Crystal  Space group  Case  Method  Remark  Result  measured
Al₅Co₄Nb₃  Pm  -  DFT-PBEsol  -  mean distance from Nb to its 12 nearest neighbours 2.689 Å  -
CGeSi₄(010) surface  Imm2  7.2 Å film  DFT-PBEsol  -  work function 4.85 eV  -
NbSe2  P63/mmc  -  rVV10  doubtful: it includes the strain energy of another functional's geometry  energy of formation -0.77 eV per atom  -
copper(I) sulfate  Fddd  ultrathin sheet, 3 layers  r2SCAN+D3(BJ)  -  mean electron mass 0.77 electron masses  -
Re₂TaTi  Fm3̄m  neutral Ti_Ta, 32-atom cell, from the pure elements  revTPSS  doubtful: it includes the strain energy of another functional's geometry  defect formation energy 0.22 eV  -
cubic indium phosphide  F4̄3m  -  PET-MAD-S 1.6 (machine-learned potential)  -  bulk modulus 64 GPa  bulk modulus = 71.1 GPa (zincblende, 300 K, derived from measured elastic constants, ultrasonic wave velocity)
AsCo₂P(010) surface  Pmn2₁  10.4 Å film  DFT-PBEsol  -  surface energy 1.91 J/m²  -
Ge₅N₈Si  Pm  -  AM05  -  calculated widest gap near the Fermi level 2.511 eV; calculated gap between filled and empty levels 2.511 eV  -
HfN₄Nb₂Zr  Pmm2  -  DFT (r2SCAN)  -  density 9.477 g/cm³; mean distance to the nearest neighbour 2.224 Å; mean distance from Hf to its 6 nearest neighbours 2.264 Å; mean distance from Zr to its 6 nearest neighbours 2.283 Å  -
BiSbTe₃  C2/m  ultrathin sheet, 2 layers  PBE+D3(BJ)  -  ionization potential 4.80 eV  -
HfZrO4  Pc  -  B3LYP  -  calculated widest gap near the Fermi level 5.737 eV; calculated gap between filled and empty levels 5.737 eV  -
CNNb₂  P3̄m1  -  SevenNet-l3i5 (machine-learned potential)  -  energy of formation -0.79 eV per atom  -
rammelsbergite (NiAs2)  Pnnm  (100) surface, 11.8 Å film  DFT-PBE  -  density of states within about 0.2 eV of the Fermi level 0.326 states/eV per atom  -
Hf₃Sb  P6₃/mmc  Bi_Sb, 1 in 6  DFT-PBE  -  lattice constant a 6.233 Å; lattice constant c 5.170 Å; mean distance from the doped site to its 12 nearest neighbours 3.175 Å; change in volume per atom 0.802 %  -
GaLu₃O₆  R3̄  -  DFT-PBE  -  mean electron mass 0.41 electron masses  -
N₂TiZr  P3m1  neutral V_N, 36-atom cell, from the pure elements  DFT-PBEsol  doubtful: it includes the strain energy of another functional's geometry  defect formation energy 3.65 eV  -
ζ′-Au₅Sn  -  neutral Sn_Au (next to 9 Au and 3 Sn), 24-atom cell, Au-rich  PET-MAD-S 1.6 (machine-learned potential)  -  defect formation energy 0.31 eV  -
Li5NCl2  R-3m  O substituting for N, 1 in 4  PBE0  doubtful: the run may have ended in a false, metastable or unconverged electronic or spin state  calculated widest gap near the Fermi level 3.406 eV; net spin moment of the cell 0.000 μB; largest spin moment on one atom 0.000 μB  -
G-phase Al₁₂Mn  -  -  DFT-PBEsol  -  density of states within about 0.4 eV of the Fermi level 0.294 states/eV per atom  -
Al₂GaIn₃Se₆  -  ultrathin sheet  HSE06@PBE  doubtful  ionization potential 6.63 eV  -
GaInLa₂O₆  R3̄  -  DFT-PBEsol  -  hole mass (harmonic mean over directions) 1.477 m_e; highest zone-centre vibration of the computed cell 657.6 cm⁻¹  -
InTi(110) surface  P4/mmm  8.4 Å film  DFT-PBEsol  -  mean distance to the nearest neighbour 2.886 Å; distance between the film's outermost nuclei 6.577 Å; shortest distance between two atoms 2.848 Å  -
Ge₄Si₄TaW₃  Cm  -  MACE-MPA-0 (machine-learned potential)  -  shear modulus (Hill average) 143.8 GPa; Young's modulus (Hill average) 352.0 GPa; highest zone-centre vibration of the computed cell 345.0 cm⁻¹; energy of mixing from WGeSi and TaGeSi in the Cm structure 1.901 meV/atom; Poisson's ratio (Hill average) 0.224; longitudinal speed of sound in a polycrystal 6.131 km/s  -
indium bismuthide(100) surface  P4/nmm  9.9 Å film  DFT-PBE  -  work function 3.95 eV  -
triclinic ruthenium tetraphosphide(001) surface  -  18.8 Å film  DFT-PBE  -  ionization potential 5.07 eV  -
CoCu₂(001) surface  I4/mmm  11.0 Å film  DFT-PBEsol  -  density of states within about 0.2 eV of the Fermi level 0.916 states/eV per atom; spin polarisation near the Fermi level -61.72 %; largest spin moment on one atom 1.591 μB  -
GeN₄SiSn  Cc  neutral V_N (site 2 of 4), 28-atom cell, from the pure elements  DFT-PBEsol  -  defect formation energy 2.01 eV  -
CoFe₃Ni₂  Pmmm  -  MEAM (force field)  doubtful: it relaxed to a cell whose proportions differ from the given one's by over 8%  shear modulus (Hill average) 61.12 GPa; Young's modulus (Hill average) 165.8 GPa  -
ClKO₄(001) surface  Pnma  11.2 Å film  PBE0@PBE  -  calculated band gap 8.19 eV  bulk ClKO4 (Pnma): band gap = 6.0 eV (approximate value)
B3NP2  Imm2  (100) surface, 9.0 Å film  revPBE  -  calculated smallest direct gap 1.450 eV  -
orthorhombic dimolybdenum carbide  -  -  PET-MAD-S 1.6 (machine-learned potential)  -  volume 12.4 Å³ per atom  -
aluminum antimonide  F4̄3m  -  DFT-PBEsol  -  energy of formation -0.13 eV per atom  formation enthalpy = -50.2 kJ/mol, or -0.26 eV/atom (cubic, 298 K)